## single N-for-O substitution in amorphous-phase InGaZnO4, where the host O had one 1.83 Å bond to Ga and three bonds to In of 2.11, 2.18 and 2.27 Å
r2SCAN results
remark: a learned potential made the glass; not checked against measurements, and a related check on crystals missed; a single hole may be bound too weakly; one site in one model
transition level ε(0/1+) measured down from the CBM: 0.59 eV
transition level ε(1-/0) measured down from the CBM: 0.84 eV
transition level ε(0/1+) measured from the VBM: 0.77 eV
transition level ε(1-/0) measured from the VBM: 0.52 eV

## oxygen interstitial (O_i) in a-In-Ga-Zn-O with In:Ga:Zn = 1:4:1, at the position where it settles into a peroxide moiety at charge 0, one O bridging Ga atoms at 1.95 and 2.09 Å, the other bridging Ga atoms at 1.92 and 1.96 Å
HISS results
remark: a learned potential made the glass; not checked against measurements, and a related check on crystals missed; one site in one model
transition level ε(2-/0) measured down from the CBM: 2.01 eV
transition level ε(2-/0) measured from the VBM: 1.70 eV

## substitutional F at the O site in a-InGaZnO with In:Ga:Zn = 2:3:1, on a threefold-coordinated O site with Ga (1.84, 1.85 Å) and In (2.16 Å) neighbors in the pristine host
HSE06 results
remark: a learned potential made the glass; not checked against measurements; one site in one model; the ion has left its site, so it's more like an interstitial near a neutral vacancy
transition level ε(1-/1+) measured down from the CBM: -0.57 eV

## interstitial O in amorphous In-Zn oxide (In:Zn = 1:2), at a site where it rests at charge 0 as a peroxide ion, with O bonded to Zn at 2.05 Å, Zn at 2.05 Å, Zn at 2.09 Å, and O bonded to Zn at 2.04 Å, In at 2.19 Å
HSE06 results
remark: a learned potential made the glass; not checked against measurements, and a related check on crystals missed; the RPA puts such levels lower in energy; one site in one model
transition level ε(2-/0) measured down from the CBM: 0.62 eV

## substitutional N on the O site in amorphous In-Zn-O (In:Zn = 1:3), where the host O had one 2.02 Å bond to Zn and three bonds to In of 2.11, 2.11 and 2.45 Å
HSE06 (relaxed in HSE06) results
remark: a learned potential made the glass; not checked against measurements, and a related check on crystals missed; one site in one model
transition level ε(0/1+) measured down from the CBM: 0.65 eV
transition level ε(1-/0) measured down from the CBM: 0.43 eV
transition level ε(1-/1+) measured from the VBM: 1.58 eV
transition level ε(0/1+) measured from the VBM: 1.48 eV
transition level ε(1-/0) measured from the VBM: 1.69 eV

## a-In-Zn-O (In:Zn = 1:1) containing an O_i defect, at a site where it rests at charge 0 as a peroxide ion, with O bonded to Zn at 2.04 Å, In at 2.21 Å, Zn at 2.27 Å, and O bonded to Zn at 2.07 Å, In at 2.17 Å, Zn at 2.28 Å
r2SCAN results
remark: a learned potential made the glass; not checked against measurements, and a related check on crystals missed; a single hole may be bound too weakly; one site in one model; in a larger cell the conduction band may take its electrons
transition level ε(2-/1-) measured down from the CBM: 0.36 eV
transition level ε(2-/1-) measured from the VBM: 0.52 eV

## oxygen interstitial (O_i) in a-In-Ga-Zn-O with In:Ga:Zn = 1:1:2, site whose relaxed q = 0 state is a peroxy group, bonds in Å: first O to Ga 1.94, Zn 1.98 and Zn 2.24, second O to Zn 2.09 and 2.22
DD-PBE0 results
remark: a learned potential made the glass; not checked against measurements, and a related check on crystals missed; a single hole may be bound too weakly; one site in one model
transition level ε(1-/0) measured down from the CBM: 1.06 eV
transition level ε(2-/1-) measured down from the CBM: 2.00 eV
transition level ε(1-/0) measured from the VBM: 2.39 eV
transition level ε(2-/1-) measured from the VBM: 1.45 eV

## peroxy linkage formed by self-trapped holes (charge state +2) in an amorphous oxide of In and Zn in the atomic ratio 1:5, within a few Å of an O atom contributing to the VBM, initially fourfold coordinated by Zn (1.94, 1.99, 2.03, 2.06 Å)
HSE06 results
remark: a learned potential made the glass; not checked against measurements, and a related check on crystals missed; one site in one model; includes a lasting rearrangement of the glass
transition level ε(0/2+) measured down from the CBM: 1.61 eV
transition level ε(0/2+) measured from the VBM: 0.57 eV

## Cl on O's site in amorphous In-Ga-Zn oxide (In:Ga:Zn = 3:1:1), at an O site originally bonded to In at 2.06 Å, In at 2.06 Å, In at 2.17 Å
HSE06 (relaxed in HSE06) results
remark: a learned potential made the glass; not checked against measurements; one site in one model; includes a lasting rearrangement of the glass
transition level ε(1-/1+) measured down from the CBM: -0.60 eV

## N on O's site in amorphous In-Ga-Zn oxide (In:Ga:Zn = 2:2:1), at an O site originally bonded to In at 2.05 Å, In at 2.07 Å, In at 2.14 Å
r2SCAN results
remark: a learned potential made the glass; not checked against measurements, and a related check on crystals missed; a single hole may be bound too weakly; one site in one model
transition level ε(0/1+) measured down from the CBM: 0.56 eV
transition level ε(1-/0) measured down from the CBM: 0.57 eV
transition level ε(0/1+) measured from the VBM: 0.74 eV
transition level ε(1-/0) measured from the VBM: 0.74 eV

## a-In-Zn-O (In:Zn = 5:1) containing an O_i defect, at the position where it settles into a peroxide moiety at charge 0, one O bridging In atoms at 2.11 and 2.17 Å, the other bridging In atoms at 2.12 and 2.16 Å
HSE06 (relaxed in HSE06) results
remark: a learned potential made the glass; not checked against measurements, and a related check on crystals missed; the RPA puts such levels lower in energy; one site in one model; includes a lasting rearrangement of the glass
transition level ε(2-/0) measured down from the CBM: 0.45 eV

## defect of charge +2 consisting of holes self-trapped as a peroxide in an amorphous oxide of indium, gallium and zinc in the atomic ratio 10:1:1, location: within a few Å of O (VBM site), original bonds: Zn 2.08 Å, In 2.10 Å, In 2.11 Å, In 2.21 Å
r2SCAN results
remark: a learned potential made the glass; not checked against measurements, and a related check on crystals missed; one site in one model; the holes would rather be in the valence band
transition level ε(0/2+) measured down from the CBM: 1.21 eV
transition level ε(0/2+) measured from the VBM: -0.18 eV

## hydrogen interstitial (H_i) in a-In-Ga-Zn-O with In:Ga:Zn = 2:1:3, 162-atom cell, configuration 7
DD-PBE0 results
remark: a learned potential made the glass; not checked against measurements
E_CBM − ε(+1/-1) for the lowest-energy site at each q (hydride only at q = -1): -0.56 eV
energy of the conduction band minimum relative to the (+1/-1) transition level, between each charge state's most favourable site: 0.15 eV

## substitutional N at the O site in a-InGaZnO with In:Ga:Zn = 5:1:6, O site originally coordinated by two Zn at 2.02 and 2.03 Å and two In at 2.17 and 2.19 Å
HISS results
remark: a learned potential made the glass; not checked against measurements, and a related check on crystals missed; one site in one model
transition level ε(1-/1+) measured down from the CBM: 0.76 eV
transition level ε(1-/1+) measured from the VBM: 2.25 eV

## N on O's site in amorphous In-Ga-Zn oxide (In:Ga:Zn = 1:1:4), at an O site originally bonded to Ga at 1.84 Å, Zn at 1.99 Å, In at 2.18 Å, Zn at 2.25 Å
r2SCAN results
remark: a learned potential made the glass; not checked against measurements, and a related check on crystals missed; the RPA puts such levels lower in energy; one site in one model
transition level ε(1-/1+) measured down from the CBM: 0.86 eV

## substitutional F on the O site in amorphous In-Ga-O (In:Ga = 1:5), O site, originally CN = 3 with r(O–Ga) = 1.83, 1.95, 1.95 Å
HSE06 results
remark: a learned potential made the glass; not checked against measurements; one site in one model
transition level ε(1-/1+) measured down from the CBM: -0.60 eV